First-principles data

When tetragonal Ti4Fe2PdPtSb4 (space group I-4, No. 82) is calculated with HSE, the energy of mixing from Ti2FePtSb2 and Ti2FePdSb2 in the I-42d structure is 0.406 meV/atom.